First-principles data

PET-OMat-S (machine-learned potential) predicts that Ba2MnNiO6 (space group P4/mmm, tetragonal) has a cell volume per atom of 13 Å³ per atom. DFT-PBEsol gives lithium niobate (space group Cmcm, orthorhombic) (remark: doubtful: it includes the strain energy of another functional's geometry) a structural energy difference relative to the R3c form of 140.1 meV atom⁻¹. MACE-MPA-0 (machine-learned potential) gives Ge2NiZr (space group Pmn21, orthorhombic) (+1% biaxial strain in the (010) plane) an energy difference ΔE with respect to the unstrained lattice of 1.555 meV atom⁻¹ and an average in-plane normal stress (+ tensile, − compressive) of 1.506 GPa. DFT-r2SCAN gives titanium monosilicide (space group Cmmm, orthorhombic) (+1.5% biaxial strain in the (001) plane) a cell volume per atom of 15 Å³ per atom. DFT-PBE gives PdSi (space group Pm-3m) a D(E) averaged from about 0.2 eV below to about 0.2 eV above E_F of 0.331 states/eV per atom. GW (G0W0 from PBE) gives germanium monosulfide (space group R3m, rhombohedral) (remark: doubtful: the step to a band edge, which was taken from another method's bands, may not hold here) a calculated band-gap energy of 0.2 eV. In experiments on GeS (Pnma), the band gap is 1.8 eV (300 K). rev-vdW-DF2 gives BiCoO2S (space group Pmm2, orthorhombic) (remark: not the ground state) a D(E) averaged from about 0.2 eV below to about 0.2 eV above E_F of 0.447 states/eV per atom, a spin polarization near E_F of -38.04 % and a maximum atom-resolved spin moment of 1.730 Bohr magnetons. DFT-PBE gives BaO6SnSrZr (space group P42/m, tetragonal) a calculated band-gap energy of 4.1 eV. DFT-PBEsol predicts that B2LaO6Sc (space group R-3, rhombohedral) (+1.5% uniaxial strain along [11-20]) has an energy difference ΔE with respect to the unstrained lattice of 1.198 meV atom⁻¹ and a uniaxial stress (tension positive) of 2.346 GPa. DFT-PBE predicts that O4PtRh (space group Pmmm, orthorhombic) (+1.2% biaxial strain in the (001) plane) has a first-shell Rh bond distance (max.) of 2.030 Å and a (001) out-of-plane strain of -0.663 %. MACE-MPA-0 (machine-learned potential) predicts that HgSe2Zn (space group P2, monoclinic) (remark: without LO-TO splitting) has a highest-frequency Γ mode without LO–TO splitting of 233 cm⁻¹. DFT-PBEsol predicts that Br2CsISn (space group P4/mmm, tetragonal) (-2% uniaxial strain along [110]) has an energy difference ΔE with respect to the unstrained lattice of 1.178 meV atom⁻¹ and a uniaxial stress (tension positive) of -0.422 GPa. DFT-PBE gives CoPtAl2 (space group Fm-3m) a bulk modulus of 175 GPa. DFT-PBEsol gives BaSrTi2O6 (space group Cm) (-1.5% uniaxial strain along [010]) a cell volume per atom of 12 Å³ per atom. vdW-DF-C09 gives KLaZr2O6 (space group Imm2) (remark: doubtful: it includes the strain energy of another functional's geometry) a structural energy difference relative to the Pmma form of 40.62 meV atom⁻¹. DFT-PBE gives CdSnSb2 (space group R3m) (-1.5% biaxial strain in the (0001) plane) a cell volume per atom of 36 Å³ per atom.